First-principles data

[LDA] NiAg4Al5 (#6), indium on the aluminum site (In(Al)) (site 1 of 5), 1 out of 20: mean density of states in a window of roughly ±0.4 eV centred on E_F = 0.288 states/eV per atom
[OFR2] Ca2Pt3PdSi4 (#21), germanium on the silicon site (Ge(Si)) (site 2 of 3), 1 out of 12: mean density of states in a window of roughly ±0.4 eV centred on E_F = 0.445 states/eV per atom
[HSE06] CaRh3GaGe (#187): mean density of states in a window of roughly ±0.4 eV centred on E_F = 0.342 states/eV per atom
[r2SCAN+SOC] V8Pd (#139): mean density of states in a window of roughly ±0.4 eV centred on E_F = 1.081 states/eV per atom
[rev-vdW-DF2] NbW3S7Se (#156), neutral native sulfur interstitial (S(i)), periodic cell with 36 atoms (remark: doubtful: the cells may differ in a second way, such as a distortion that only some of them made, so their differences needn't come from the stated change): mean density of states in a window of roughly ±0.4 eV centred on E_F = 0.230 states/eV per atom
[HSE06] Sr4GaSi3 (#25), aluminum on the silicon site (Al(Si)) (site 1 of 3), 1 out of 12: mean density of states in a window of roughly ±0.4 eV centred on E_F = 0.269 states/eV per atom
[PBEsol] Cd7SnS2Se6 (#1): mean density of states in a window of roughly ±0.4 eV centred on E_F = 0.133 states/eV per atom
[HSE06] BaAuGa (P213), neutral Ba vacancy, 24-atom cell: mean density of states in a window of roughly ±0.4 eV centred on E_F = 0.416 states/eV per atom
[HSE06] Ti5Co (#194): mean density of states in a window of roughly ±0.4 eV centred on E_F = 0.899 states/eV per atom
[PBEsol] TiNbMo6 (#38), neutral titanium antisite on the niobium site (Ti(Nb)), periodic cell with 32 atoms: mean density of states in a window of roughly ±0.4 eV centred on E_F = 0.663 states/eV per atom
[LDA] CuO (P42/mmc), Au substituting for Cu, 1 in 16: mean density of states in a window of roughly ±0.4 eV centred on E_F = 0.563 states/eV per atom
[HSE06] Sc3VRu4 (#123), magnesium on the scandium site (Mg(Sc)) (14-fold site), 1 out of 12: mean density of states in a window of roughly ±0.4 eV centred on E_F = 0.373 states/eV per atom